{"compound": "Ti2WAl", "space_group": "No. 123", "method": "rMS-RPBEl", "remark": "doubtful: it includes the strain energy of another functional's geometry", "formation enthalpy [eV atom⁻¹]": -0.28}
{"compound": "ZrNiGe", "space_group": "No. 129", "method": "DFT (r2SCAN)", "formation enthalpy [eV atom⁻¹]": -0.79}
{"compound": "SrAu2Zn2", "space_group": "No. 139", "method": "hybrid DFT (HSE06)", "formation enthalpy [eV atom⁻¹]": -0.50}
{"compound": "Sc2HfO5", "space_group": "No. 63", "method": "DFT-PBEsol", "formation enthalpy [eV atom⁻¹]": -3.66}
{"compound": "SnGeSi2O8", "space_group": "No. 1", "method": "DFT (r2SCAN)", "formation enthalpy [eV atom⁻¹]": -2.30}
{"compound": "Y5ScAsS5", "space_group": "No. 1", "method": "r2SCAN+SOC", "formation enthalpy [eV atom⁻¹]": -2.20}
{"compound": "Ba2Al3GaSe8", "space_group": "No. 6", "method": "AM05", "remark": "doubtful: it includes the strain energy of another functional's geometry", "formation enthalpy [eV atom⁻¹]": -1.30}
{"compound": "CsAgS3", "space_group": "No. 15", "method": "MACE-MPA-0 (machine-learned potential)", "formation enthalpy [eV atom⁻¹]": -0.44}
{"compound": "Pd6CoAl2", "space_group": "No. 69", "method": "DFT-PBEsol", "formation enthalpy [eV atom⁻¹]": -0.51}
{"compound": "Mn12AlGa3", "space_group": "No. 229", "method": "DFT-PBEsol", "formation enthalpy [eV atom⁻¹]": 0.01}
{"compound": "ScMo2Al2In2", "space_group": "Imm2", "method": "MACE-MPA-0 (machine-learned potential)", "formation enthalpy [eV atom⁻¹]": -0.10}
{"compound": "Ba2SrCaS4", "space_group": "No. 10", "method": "DFT-PBEsol", "formation enthalpy [eV atom⁻¹]": -2.16}
{"compound": "Ta7Se12", "space_group": "No. 12", "system": "isolated sheet, 1 layer", "method": "rVV10", "formation enthalpy [eV atom⁻¹]": -0.64}
{"compound": "InGa3P2As2", "space_group": "No. 8", "method": "LAK", "remark": "doubtful: it includes the strain energy of another functional's geometry", "formation enthalpy [eV atom⁻¹]": -0.46}
{"compound": "Sb3AsP12", "space_group": "R3m", "method": "PET-OMat-S (machine-learned potential)", "remark": "doubtful: it includes the strain energy of another functional's geometry", "formation enthalpy [eV atom⁻¹]": 0.16}
{"compound": "TaNbVGe2", "space_group": "No. 26", "method": "DFT-PBEsol", "formation enthalpy [eV atom⁻¹]": -0.37}
{"compound": "Cu2RhSe4", "space_group": "No. 10", "method": "DFT-PBEsol", "formation enthalpy [eV atom⁻¹]": -0.27}
{"compound": "BaSr2Ag6", "space_group": "No. 191", "method": "PET-OMat-S (machine-learned potential)", "formation enthalpy [eV atom⁻¹]": -0.30}
{"compound": "Ni6BSn2", "space_group": "No. 225", "method": "DFT (r2SCAN)", "formation enthalpy [eV atom⁻¹]": -0.19}
{"compound": "Hf5Ti3Mo6", "space_group": "Pm", "method": "PET-MAD-S 1.6 (machine-learned potential)", "formation enthalpy [eV atom⁻¹]": 0.00}
{"compound": "MgPdGa", "space_group": "No. 189", "method": "DFT (LDA)", "remark": "doubtful: it includes the strain energy of another functional's geometry", "formation enthalpy [eV atom⁻¹]": -0.60}
{"compound": "zinc orthosilicate-V", "space_group": "No. 74", "experiment": "Zn2SiO4 (willemite, R-3): formation enthalpy -1644 kJ/mol (298 K)", "method": "r2SCAN-L", "remark": "doubtful: it includes the strain energy of another functional's geometry", "formation enthalpy [eV atom⁻¹]": -2.07}
{"compound": "ZrNb2Te6", "space_group": "No. 12", "system": "isolated sheet, 1 layer", "method": "rVV10", "formation enthalpy [eV atom⁻¹]": -0.36}
{"compound": "Nb3SiN", "space_group": "Cmcm", "method": "MACE-MPA-0 (machine-learned potential)", "formation enthalpy [eV atom⁻¹]": -0.85}
{"compound": "Mg3TiRh4", "space_group": "R-3m", "method": "PET-MAD-S 1.6 (machine-learned potential)", "formation enthalpy [eV atom⁻¹]": -0.71}
{"compound": "Ba2Y2Bi2S", "space_group": "No. 139", "method": "rev-vdW-DF2", "remark": "doubtful: it includes the strain energy of another functional's geometry", "formation enthalpy [eV atom⁻¹]": -1.25}
{"compound": "MgCdHg3S5", "space_group": "No. 160", "method": "hybrid DFT (HSE06)", "formation enthalpy [eV atom⁻¹]": -0.62}
{"compound": "Pd2Te3", "space_group": "R-3", "method": "MACE-MPA-0 (machine-learned potential)", "formation enthalpy [eV atom⁻¹]": -0.36}
{"compound": "Ta4Nb4Mo", "space_group": "I4/mmm", "method": "DFT (r2SCAN)", "formation enthalpy [eV atom⁻¹]": -0.05}
{"compound": "PdPtIn2F12", "space_group": "C2/m", "method": "SG4", "remark": "doubtful: it includes the strain energy of another functional's geometry", "formation enthalpy [eV atom⁻¹]": -1.66}
{"compound": "Nb2WS6", "space_group": "No. 12", "method": "MACE-MPA-0 (machine-learned potential)", "remark": "doubtful: it includes the strain energy of another functional's geometry", "formation enthalpy [eV atom⁻¹]": -0.83}
{"compound": "SnGe3Pb3C3", "space_group": "No. 160", "method": "DFT (LDA)", "remark": "doubtful: it includes the strain energy of another functional's geometry", "formation enthalpy [eV atom⁻¹]": 1.07}